First-principles data

monoclinic Hg3VTe2F6 (C2/m) | r2SCAN+U | magnetic moment: 0.1 μB/atom
monoclinic ZnMnPa2O8 (C2) | DFT-r2SCAN | mean Bader basin volume (Zn): 9.0 Å³ | mean Bader basin volume (Mn): 7.1 Å³ | mean Bader basin volume (Pa): 14.8 Å³ | mean Bader basin volume (O): 11.9 Å³
trigonal CsCuSnF6 (P312) | r2SCAN with spin–orbit coupling | valence spin splitting: 3 meV | conduction spin splitting: 0.00 meV
tetragonal Mg6PtGa (I4/mmm) | DFT-r2SCAN | mean Bader basin volume (Mg): 13.0 Å³ | mean Bader basin volume (Pt): 44.4 Å³ | mean Bader basin volume (Ga): 31.7 Å³